- SrZnO2 in Pnma, Dy_Sr: r²SCAN with HSE06 band edges (remark: 4f levels left out) (+/0) level relative to the valence band maximum 3.82 eV, (+/0) level's depth below the conduction band minimum 0.03 eV
- (10-10)-oriented ordered Zr2CTe0.5Se0.5 surface in P-6m2, Se (out of Zr2Se) termination above 2 Zr (out of Zr2Te) and 2 C: DFT-r2SCAN work function 3.56 eV